amorphous In-Ga-Zn-O (In:Ga:Zn = 1:4:1), 48 Ga atoms, defect-free, melt-quenched sample 5 / r2SCAN (remark: such values missed their lab check; a learned potential made the glass) / mean absolute ⁷¹Ga NQCC (C_Q) over all Ga nuclei 15.8 MHz / mean gallium-71 quadrupolar coupling magnitude C_Q for the 30 atoms with 4 oxygen nearest neighbours 16.2 MHz / mean gallium-71 quadrupolar coupling magnitude C_Q for the 17 atoms with 5 oxygen nearest neighbours 15.4 MHz
amorphous indium-zinc oxide (1:3 In:Zn), Zn atom (bonded to 4 O; 3.44 Å from the defect) at an O vacancy holding one H (charge +1; as H on metal; the missing O was bonded to 1 In and 3 Zn; nearest metals Zn at 2.0 Å, Zn at 2.1 Å, In at 2.4 Å, Zn at 2.8 Å and Zn at 3.4 Å) / r2SCAN (remark: not checked against measurements; a learned potential made the glass; without the cell's charged background, about 0.2 eV higher per unit of positive charge; with the core hole its sign may differ) / initial-state contribution to the Zn 1s binding energy shift from the average over Zn atoms in the defect-free film -0.37 eV / Zn 1s BE shift (initial state only, same atom, defective minus pristine) 0.16 eV
bare (10-10) β-Si3N4, O atom (bonded to O, and to Si of the surface; one of 2 alike) of intact adsorbed O3, areal coverage of 0.76 per square nanometer / r²SCAN on r²SCAN+rVV10 geometries (remark: a bond of the surface opens) / Q_Bader of O (ground state) -0.78 e
amorphous HfO2 with 6.7 OH/nm², band of the Hf-Cl stretch of Cl bonded to Hf (mixed with the antisymmetric Hf-O stretch of OH bonded to two Hf; one mode per cell) at the reacting site after the step O-H* + HfCl4 → O-HfCl3* + HCl, computational cell 1.2 nm² in area / r²SCAN+rVV10 (remark: one small patch, and a learned potential made the glass; the product may have lower forms) / ⟨d⟩ of the stretching bonds 2.351 Å / Cartesian harmonic force constant k coupling the two atoms along their bond 13.4 eV/Å²
reaction HCl* → Cl* + H* on Si-terminated MnP-type RhSi(011) (axes b < a < c) precovered with 8.8 Cl per nm², slab area 1.58 × 10⁻¹⁴ cm² per cell / harmonic transition-state theory on r²SCAN+rVV10//rev-vdW-DF2 (remark: the same calculation in rev-vdW-DF2 missed its lab check on clean surfaces' barriers; the saddle has no imaginary mode on a rigid slab) / log10 kf(200 °C) in s⁻¹ 7.5 / log10 kf(300 °C) in s⁻¹ 8.4 / log10 kf(400 °C) in s⁻¹ 9.0 / log10 of the reverse rate coefficient in s⁻¹ per surface site at 300 °C, for unit coverages of the reacting species 2.4
clean InP(110), neutral Se atom on P's site, 1.47 nm² cell / r²SCAN+rVV10 / average Se-host bond distance d_avg (surface atomic layer) 2.68 Å / mean Se–host bond length with Se one atomic layer below the topmost layer 2.72 Å / mean distance from Se in the third atomic layer to its bonded host neighbours 2.74 Å / mean Se–host nearest-neighbor distance in the fourth atomic layer 2.72 Å / average bond length between a Se atom in the sixth atomic layer and its host neighbors 2.71 Å
reaction N2H4* → 2 NH2* on Ru(10-15) precovered with 1.8 (EtCp) per nm², slab area 1.69 × 10⁻¹⁴ cm² per cell / optB88-vdW//rev-vdW-DF2 (remark: not checked against measurements) / reaction energy with each species adsorbed separately -2.61 eV
NiAl [Pm-3m, no. 221], random substitution of aluminum by silver, concentration 24% on the aluminum sublattice, 11.8 per 100 sites overall / r²SCAN on PBEsol geometries / approximate relative contribution of nickel to the PDOS at EF 89 % / approximate relative contribution of aluminum to the PDOS at EF 5 % / approximate relative contribution of silver to the PDOS at EF 6 %
rhombohedral BaTiO3, Y_{Ti} / r²SCAN with HSE06 band edges (remark: less sure for a partly filled d or f shell; the host's gap is unsure; the carriers probably lie mostly on the host's atoms; this method missed its lab check) / E(+1/−1) - E_VBM 0.51 eV / E_CBM - E(+1/−1) 3.45 eV
bare W(110) surface, C atom (in C2H5; bonded to 2 H and C, and to 3 W of the surface; one of 2 alike) of the adsorbed product of the step ZnEt* → Zn* + Et* (earlier: ZnEt2 dissociates at its bond to Et), areal coverage of 0.88 per square nanometer / r²SCAN ΔSCF on r²SCAN+rVV10 geometries (remark: not checked against measurements; the product may have lower forms) / C 1s core-level shift vs. C bonded to 3 H and C in gaseous DEZ (adsorbate-free surface work function added) -0.61 eV / initial-state part of the C 1s shift (relative to C bonded to 3 H and C in gaseous ZnEt2, after adding the adsorbate-free surface's work function) 2.94 eV / final-state (screening) part of the C 1s shift (relative to C bonded to 3 H and C in gaseous ZnEt2, after adding the adsorbate-free surface's work function) -3.55 eV
BaF2 (111) surface, reaction Ba* + NH3(g) → Ba(NH3)* at a top Ba atom (originally bonded to 7 F), periodic surface cell, 1.48 nm² in area / rev-vdW-DF2//r²SCAN+rVV10 (remark: not checked against measurements) / ΔE_uptake of the ligand -0.43 eV
the reactant complex of the gas-phase protolysis Ti(NH2)2F2 + NH3 → Ti(NH2)3F + HF, singlet / PBE0-D3(BJ)//ωB97X-D3(BJ) (remark: not checked against measurements) / ΔH(298 K) relative to separated reactants -48.0 kJ/mol
Ge(111)-H surface (one H on each top Ge atom) at an adsorbed HCl coverage of 0.8 per nm², reaction HCl(g) → HCl(surface, split or whole), periodic surface cell, 1.25 nm² in area / rev-vdW-DF2//r²SCAN+rVV10 (remark: r2SCAN+rVV10 missed its lab check on metals; a rebuilt layer, which a real surface needn't reach) / mean ΔE_rxn from zero up to this coverage 0.00 eV
MgO [Fm-3m, no. 225], (Va_{Mg} + Li_{Mg}) complex, charge -1, spin 1, about C2v symmetry, nucleus: O with 5 Mg at 2.02 to 2.07 Å, 3.06 Å from the atom with the most spin, mean of 2 alike / HSE06 / principal component of A(¹⁷O) with the smallest absolute value -0.10 MHz / ¹⁷O A-tensor eigenvalue of intermediate magnitude 1.42 MHz / ¹⁷O A-tensor eigenvalue of largest magnitude -13.7 MHz / core contribution to the ¹⁷O Fermi contact term 4.49 MHz
amorphous In-Ga-Zn-O (In:Ga:Zn = 2:1:1), In atom (bonded to 5 O; 2.69 Å from the defect) at interstitial H (charge -1; as H on metal; nearest metals In at 1.8 Å, In at 2.7 Å, Zn at 2.8 Å, Zn at 2.9 Å and Zn at 3.5 Å) / r2SCAN (remark: such values missed their lab check, which had only other elements; a learned potential made the glass; usually not the lowest form at this charge) / ¹¹⁵In NQCC (C_Q) -316 MHz / η (EFG) 0.29
an extra Au atom in amorphous Al2O3, charge +3, mean over cells' lowest sites / r2SCAN (remark: a learned potential made the glass) / atoms-in-molecules (AIM) charge on Au 1.15 e / net magnetic moment (spin) 0.0 μB
amorphous In-Ga-Zn oxide (In:Ga:Zn = 5:1:6), O atom (bonded to 2 In and 1 Zn; to 2 In and 2 Zn without the defect; 2.82 Å from the defect) at an O vacancy (charge +2; the missing O was bonded to 1 In and 2 Zn; nearest metals In at 2.2 Å, Zn at 2.7 Å, Zn at 2.8 Å, Zn at 2.8 Å and Zn at 3.0 Å) / r2SCAN (remark: such values missed their lab check; a learned potential made the glass; includes a lasting rearrangement of the glass; the sign means little, as η is near 1) / electric quadrupole coupling constant C_Q of the O-17 nucleus -4.27 MHz / η (EFG) 0.95
monoclinic Ga2O3, (Ge_{Ga} + Be_{Ga}) complex, q = +1, S = 1/2, 4-fold and 4-fold coordinated Ga sites with mean O–Ga distances of 1.84 and 1.84 Å, approximate C1 symmetry / r²SCAN on HSE06 geometries / integrated spin density summed over all Be sites -0.01 electrons / integrated spin density summed over all Ga sites -0.02 electrons / integrated spin density summed over all Ge sites 0.00 electrons / integrated spin density summed over all O sites 1.03 electrons
cubic diamond (C), Se_{C}, charge state +1, 1 unpaired electron / PBEsol (remark: from a small supercell, whose images affect the defect strongly) / on-site force constant of Se along the softest direction 34.8 eV/Å² / intermediate principal value of the onsite force-constant tensor Φii of the selenium atom 44.8 eV/Å² / on-site force constant of Se along the stiffest direction 47.8 eV/Å²
alpha-cristobalite SiO2 (101) surface, single silanol coverage 4.9 /nm², reaction O-Zr(NMe2)3* + O → O-Zr(NMe2)2(NMeCH2)* + OH (hydrogen abstraction by a radical; following O-H* + Zr(NMe2)4 → O-Zr(NMe2)3* + HNMe2; the grafted Zr is bonded to one O and one OH of the surface), slab model with a 1.63 nm² lateral cell / ωB97M-V//r²SCAN+rVV10 (remark: not checked against measurements; other bonds change too; the starting surface has a lower form) / ΔE_rxn from the separated reactants to the separated products -1.20 eV
4H-SiC, (N_{i} + Si_{C}) complex, 4H polytype, charge +1, C1 symmetry, local vibrational mode: the 2nd highest of 5, in a phonon gap / PBEsol at r²SCAN's lattice (remark: its lab check passed, but had no case like this) / harmonic vibrational frequency 693 cm-1
ordered Sc0.125Al0.875N [Cm, no. 8], Pt_{Sc}, alloy with an ordered atomic arrangement / HSE06 / r_min(Pt–N), charge state q = +3 1.90 Å / off-center displacement of Pt (charge state +3) 0.11 Å / r_min(Pt–N), charge state q = +2 1.95 Å / off-center displacement of Pt (charge state +2) 0.13 Å / r_min(Pt–N), charge state q = +1 2.00 Å / off-center displacement of Pt (charge state +1) 0.06 Å
wurtzite AlN [P63mc, no. 186], (H_{i} + Be_{Al}) complex, charge -1, spin 1/2, about Cs symmetry, nucleus: N with 4 Al at 1.87 to 1.92 Å and 1 H at 2.14 Å, 2.14 Å from the atom with the most spin / HSE06 (remark: this charge is never the stable one) / integrated p spin density inside the atomic PAW sphere 0.036 electrons
sphalerite-type CdTe, (H_{i} + Va_{Cd}) complex, charge -1, C3v symmetry, local vibrational mode: the 2nd highest of 2, a bend or wag of H across its bond to Te, 2-fold degenerate / HSE06 at r²SCAN's lattice / harmonic frequency calculated in the 64-atom host supercell with one k-point 399 cm-1
SiO2 on the polar faces of 4H-SiC, O atom (bonded to 2 Si at 1.63 to 1.66 Å with an angle of 164°; 3.5 Å from the defect's centre; 1.0 Å into the amorphous SiO2 from the interface at the Si face (0001) of 4H-SiC) at an O vacancy with added F (charge 0; spin moment 1 μB; 1.0 Å into the amorphous SiO2 from the interface at the Si face (0001) of 4H-SiC) in a stack / r²SCAN ΔSCF on HSE06 geometries (remark: atoms' shifts narrowly missed their lab check; one small model of the interface; the mean of any spin-split line) / O 1s core-electron binding energy shift (ΔCEBE), zeroed at the interior average of the amorphous SiO2 film without the defect -0.45 eV
perovskite compound KNbO3, (111) orientation, film under +2% biaxial strain, in Cm, with pseudocubic a ≤ b ≤ c, single domain, 0 K, constant-strain (clamped) / LDA (remark: the same calculation in r2SCAN+rVV10 missed its lab check; the cell is polar, so this may be a frozen ferroelectric's response; r2SCAN+rVV10 missed a lab check of how strain shifts anatase's soft mode) / change in out-of-plane polarization from 0 to 1 MV/cm, for the softer sign of the field 4.18 μC cm⁻² / stored energy density at an out-of-plane field of 1 MV/cm in the softer direction 2.08 J/cm³
Ir [Fm-3m, no. 225], cleavage along a (100) plane decorated with H interstitials, H areal density 13.54 nm⁻², i.e. 1 per 2D primitive cell, uncharged cell, interlayer spacing 1.92 Å at the cut / r2SCAN (remark: not checked against measurements) / Griffith work of fracture after relaxation (both fracture surfaces together) 2.30 J/m2
diamond cubic Si, (S_{Si} + In_{Si}) complex, lowest-energy configuration for each charge state / HSE06 / E(+1/0) - E_VBM 0.94 eV / rate of change with pressure of ET − EV for the (+1/0) level -4 meV/GPa / pressure coefficient of the energy separation from the (+1/0) level up to the CBM -13 meV/GPa
Cs single atom on free-standing 1L h-BN with a four-atom vacancy cluster (one N plus three neighbours) terminated by 6 H, one per rim atom / HSE06+rVV10 on r²SCAN+rVV10 geometries (remark: the same calculation in r2SCAN+rVV10 missed its lab check) / depth of the deepest binding site below the free-atom energy (positive if bound) 0.35 eV / transition-state energy for penetration relative to the free atom 2.38 eV / energy of the lowest-energy site referenced to the adatom on the pristine sheet -0.07 eV / energy change from an adatom on the pristine sheet to the transition state for crossing the sheet 2.66 eV
Mo_5 cluster on the clean α-MoO3(010) surface, minimum-energy configuration found, non-reacted with the surface / PBEsol (remark: the same calculation in r2SCAN+rVV10 missed its lab check; an atom lies within the surface; includes a change of depth between the clusters; a larger cell may hold a lower, longer shape) / fragmentation energy into adsorbed clusters of 3 and 2 atoms -0.92 eV
V_N defect in the interface region of Si3N4 on Si(001), 2.3 Å from interface 2 in a-Si3N4, coordinated by 3 Si / TASK (remark: one site in one model; includes a wider rearrangement of the stack; the carrier is trapped on other atoms nearby; its rebonding leaves an atom further out short of a bond; the same calculation in HSE06 missed its lab check) / effective correlation energy U for defect charge q = 0 0.17 eV
α-Al2O3, (Ca_{Al} + C_{Al}) complex, charge -3, spin 1/2, about C1 symmetry, nucleus: Al with 3 O at 1.77 to 1.86 Å and 1 C at 2.04 Å, 2.04 Å from the atom with the most spin / DD-PBE0 on HSE06 geometries (remark: the isotropic part lacks core polarization) / isotropic hyperfine parameter a for ²⁷Al 21.8 MHz / axial part b of the aluminum-27 hyperfine interaction (A∥ = A_iso + 2b) 3.74 MHz